Simulation summary

## Ba₆YMn(BO₃)₆ [No. 2]
r2SCAN+U results
remark: the magnetic order is undecided
total magnetic moment per atom: 0.12 Bohr magnetons per atom